First-principles data

Q: What does DFT-r2SCAN give for Cd replacing B in hexagonal TiB2 [P6/mmm, No. 191] (chemical potentials bounded by the elemental phases or spontaneous vacancy formation, competing compounds not considered) (remark: not checked against measurements; may not be converged with the cell's size)?
A: The defect formation energy of dissolved Cd, Ti-rich chemical potentials, bulk Cd reference is 6.70 eV and the defect formation energy of dissolved Cd, B-rich chemical potentials, bulk Cd reference is 8.38 eV.

Task: estimate the r2SCAN with half a core hole result for an O atom (neighbours Ga at 1.93 Å (which has 4 O), Ga at 1.96 Å (4 O), Ga at 2.00 Å (5 O); 1.98 Å from the defect) at an O vacancy (charge +2; the missing O was bonded to 3 Ga; nearest metals Ga at 1.8 Å, Ga at 2.0 Å, Ga at 2.3 Å, Ga at 2.5 Å and Ga at 3.2 Å) in amorphous InGaO_x (In/Ga = 1/5) (1 eV broadening applied, energy calibrant: measured ZnO peak) (remark: such values missed their lab check; a learned potential made the glass; includes a lasting rearrangement of the glass).
Answer: leading-edge position of the O K-edge XAS at σ_abs = 0.25 Mb 532.56 eV, absorption-weighted mean photon energy ⟨E⟩ at the O K edge from 528 to 548 eV 538.76 eV and energy of the sole O K-edge XANES peak 534.4 eV